First-principles data

When the (010) surface of Ca3PdCu (P21/m) (6.3 Å film) is calculated with r2SCAN, the density of states within about 0.2 eV of the Fermi level is 0.605 states/eV per atom.
We ran HISS on a (100)-oriented film of Ta-Mo compound Ta$_{4}$Mo (slab thickness ca. 11 Å, Miller indices {210} referred to the underlying cubic lattice) and found that its density of states within about 0.2 eV of the Fermi level is 0.735 states/eV per atom.